DFT results

According to PBEsol, the band of the Si-O stretch of OH bonded to Si (one mode per cell) at the reacting site after the step O-H* + Ir(EtCp)(cod) → O-Ir(cod)* + EtCpH (cod = 1,5-cyclooctadiene) on Q³ α-cristobalite SiO2(101) surface (4.9 SiOH nm⁻²) (1.6 nm² surface cell) (remark: such values missed their lab check in r2SCAN+rVV10; another conformer than in r2SCAN+rVV10; the product may have lower forms) has an ω_harm of 906 cm^-1.